DFT results

1. Zn₅Mg₇O₁₂ in P4/mmm, No. 123: DFT-r2SCAN G-modulus 107 GPa, elastic modulus (E) 268 GPa
2. Zr₂InN₂ in P4/nmm, No. 129: DFT-r2SCAN G-modulus 52 GPa, elastic modulus (E) 137 GPa
3. Sn₂GaLiO₆ in Pnn2, No. 34: r2SCAN+rVV10 G-modulus 85 GPa, elastic modulus (E) 218 GPa
4. W₇Ba₉O₂₇ in R-3m, No. 166: DFT-r2SCAN G-modulus 70 GPa, elastic modulus (E) 178 GPa
5. BiAlIrRu₂Ti₃Na in I-4m2, No. 119: DFT-PBEsol G-modulus 46 GPa, elastic modulus (E) 116 GPa
6. AlGa₂P₃ in P3m1, No. 156: DFT-r2SCAN G-modulus 56 GPa, elastic modulus (E) 138 GPa
7. CsAsSeS₅ in P2₁/m, No. 11: r2SCAN+rVV10 G-modulus 6 GPa, elastic modulus (E) 16 GPa
8. Hf₅Ca₃C₅O₃ in P4/mmm, No. 123: DFT-r2SCAN G-modulus 139 GPa, elastic modulus (E) 332 GPa